Computed values

formula & space group & functional & average phonon frequency of the Ag atoms [cm-1] & average phonon frequency of the Pt atoms [cm-1] & average phonon frequency of the Sb atoms [cm-1] & average phonon frequency of the O atoms [cm-1] \\
\hline
Ag1 O6 Pt1 Sb1 & No. 163 & r²SCAN & 140 & 193 & 211 & 448 \\